Computed values

PBEsol gives Sc2FeRuIn2 (Amm2) a ΔE_mix vs. I4mm ScRuIn and I4mm ScFeIn of 5.511 meV atom⁻¹.